| Crystal | Space group | Functional | Lattice constant a [Å] | Lattice constant b [Å] | Lattice constant c [Å] | Density [g/cm³] | Mean distance to the nearest neighbour [Å] | Β of the conventional cell [°] |
|---|---|---|---|---|---|---|---|---|
| AlIn2PSb2 | No. 8 | HSE06 hybrid DFT | 14.44 | 4.387 | 6.192 | 4.959 | 2.541 | 115.0 |